DFT results

At the DD-PBE0 on HSE06 geometries level, Fe on Si's site in diamond cubic Si (space group Fd-3m) (charge +1, spin 3/2, about Cs symmetry, nucleus: Si with 4 Si at 2.36 to 2.37 Å, 5.98 Å from the atom with the most spin, mean of 2 alike) (remark: not fully relaxed; may be spin-contaminated; not a gapped ground state in this method; sensitive to the k-mesh) shows a net spin on the atom (in its Voronoi cell) of -0.013 electrons. According to r2SCAN on HSE06 geometries, the Cl-vacancy pair (Cl_C–V_C) in 4H-SiC (4H polytype, charge +2, spin 1/2, on the quasi-cubic site of C and the quasi-cubic site of C, about C1 symmetry, nucleus: Si with 2 C at 2.01 to 2.04 Å and 3 Si at 2.30 to 2.65 Å, 2.65 Å from the atom with the most spin) has a net spin on the atom (in its Voronoi cell) of 0.104 electrons.